{"formula": "monoclinic Fe8Ti3O16", "sg": "P2/m, no. 10", "xc": "r2SCAN+U", "E_f [eV per atom]": -2.06}
{"formula": "Y4Sc5Zr2Rh9B16", "sg": "P-6m2", "xc": "DFT (r2SCAN)", "E_f [eV per atom]": -0.87}
{"formula": "rhombohedral PdSi3", "sg": "R-3m, no. 166", "xc": "DFT (r2SCAN)", "E_f [eV per atom]": -0.10}
{"formula": "Ni2WAl", "sg": "P-1", "xc": "DFT (r2SCAN)", "E_f [eV per atom]": -0.32}
{"formula": "monoclinic Ag3InHfO5", "sg": "P21/m, no. 11", "xc": "DFT (r2SCAN)", "E_f [eV per atom]": -1.50}
{"formula": "monoclinic B2O2S", "sg": "P21, no. 4", "xc": "r2SCAN+rVV10", "E_f [eV per atom]": -1.85}
{"formula": "Sc4Ge4NO2F27", "sg": "P1", "xc": "r2SCAN+rVV10", "E_f [eV per atom]": -3.09}
{"formula": "TiV5O8", "sg": "Cm", "xc": "r2SCAN+U", "E_f [eV per atom]": -2.51}